{"compound": "TlHgSbS3", "space_group": "P2_1/m, no. 11", "method": "r2SCAN+rVV10", "Hg–S nearest-neighbor distance [angstrom]": 2.46, "Sb–S nearest-neighbor distance [angstrom]": 2.47, "Tl–S nearest-neighbor distance [angstrom]": 3.13}
{"compound": "Rb3Cu2FeCl9", "space_group": "P-3m1, no. 164", "method": "r2SCAN+U", "Cu–Cl nearest-neighbor distance [angstrom]": 2.38, "Fe–Cl nearest-neighbor distance [angstrom]": 2.42, "Rb–Cl nearest-neighbor distance [angstrom]": 3.46}
{"compound": "RuAsP", "space_group": "P2/m", "method": "r2SCAN", "nearest-neighbour spacing d(P–P) [angstrom]": 2.34, "nearest-neighbour spacing d(As–As) [angstrom]": 2.40, "Ru–P nearest-neighbor distance [angstrom]": 2.40}
{"compound": "C10H13Cl2NO4", "space_group": "P-1", "method": "r2SCAN+rVV10", "H–O nearest-neighbor distance [angstrom]": 0.99, "H–N nearest-neighbor distance [angstrom]": 1.04, "C–H nearest-neighbor distance [angstrom]": 1.09, "C–O nearest-neighbor distance [angstrom]": 1.22, "nearest-neighbour spacing d(C–C) [angstrom]": 1.36, "C–Cl nearest-neighbor distance [angstrom]": 1.72}
{"compound": "Pd2PtAg", "space_group": "R3m", "method": "r2SCAN", "nearest-neighbour spacing d(Ag–Ag) [angstrom]": 2.78, "nearest-neighbour spacing d(Pd–Pd) [angstrom]": 2.78, "nearest-neighbour spacing d(Pt–Pt) [angstrom]": 2.78}
{"compound": "ScIrCuSn", "space_group": "F-43m, no. 216", "method": "r2SCAN", "Ir–Sn nearest-neighbor distance [angstrom]": 2.78, "Sc–Cu nearest-neighbor distance [angstrom]": 2.78, "Sc–Ir nearest-neighbor distance [angstrom]": 2.78}
{"compound": "C15H11N3O6", "space_group": "P-1, no. 2", "method": "r2SCAN+rVV10", "nearest-neighbour spacing d(C–C) [angstrom]": 1.38}
{"compound": "RbSrZnF6", "space_group": "Imma", "method": "r2SCAN", "Zn–F nearest-neighbor distance [angstrom]": 1.87, "Sr–F nearest-neighbor distance [angstrom]": 2.35, "Rb–F nearest-neighbor distance [angstrom]": 2.71}
{"compound": "ZrMoSi", "space_group": "I4/mmm, no. 139", "method": "r2SCAN", "Mo–Si nearest-neighbor distance [angstrom]": 2.67, "Zr–Si nearest-neighbor distance [angstrom]": 2.75}
{"compound": "SiSb2", "space_group": "Pbam, no. 55", "method": "r2SCAN+rVV10", "Si–Sb nearest-neighbor distance [angstrom]": 2.57}
{"compound": "Cs2SrCoF6", "space_group": "Fm-3m, no. 225", "method": "r2SCAN+U", "Co–F nearest-neighbor distance [angstrom]": 2.07, "Sr–F nearest-neighbor distance [angstrom]": 2.40, "Cs–F nearest-neighbor distance [angstrom]": 3.17}
{"compound": "Ba3SiP3", "space_group": "Cmce, no. 64", "method": "r2SCAN+rVV10", "Si–P nearest-neighbor distance [angstrom]": 2.28, "Ba–P nearest-neighbor distance [angstrom]": 3.19}
{"compound": "Ag2UW2O10", "space_group": "Pnma", "method": "r2SCAN", "W–O nearest-neighbor distance [angstrom]": 1.74, "U–O nearest-neighbor distance [angstrom]": 1.80, "Ag–O nearest-neighbor distance [angstrom]": 2.35}
{"compound": "Ba2Pd5Sn3", "space_group": "Ibam, no. 72", "method": "r2SCAN", "Pd–Sn nearest-neighbor distance [angstrom]": 2.67, "Ba–Pd nearest-neighbor distance [angstrom]": 3.25}
{"compound": "LiBaGaO3", "space_group": "Cmcm, no. 63", "method": "r2SCAN", "Ga–O nearest-neighbor distance [angstrom]": 1.87, "Li–O nearest-neighbor distance [angstrom]": 1.94, "Ba–O nearest-neighbor distance [angstrom]": 2.75}
{"compound": "D022-ScAl3", "space_group": "I4/mmm", "method": "r2SCAN", "nearest-neighbour spacing d(Al–Al) [angstrom]": 2.83, "Sc–Al nearest-neighbor distance [angstrom]": 2.83}